DFT results

low-density a-InGaZnO₄ (ρ = 5.53 g/cm³), In atom (with a share of the trapped electrons; neighbours O at 2.07, 2.17, 2.25 and 2.40 Å; nearest metal In at 2.92 Å; 3.01 Å from the defect) at interstitial H (charge -1; as a hydroxyl; nearest metals In at 2.5 Å, In at 2.7 Å, Zn at 2.7 Å, In at 2.7 Å and In at 2.9 Å) by HSE06 on r2SCAN geometries (remark: such values missed their lab check, which had only other elements; a learned potential made the glass; metals trap two of the electrons, and in HSE06 such forms are almost never as stable as charge +1; includes a lasting rearrangement of the glass) -> C_Q (e²qQ/h) of ¹¹⁵In -194 MHz, asymmetry parameter η of the electric field gradient tensor 0.76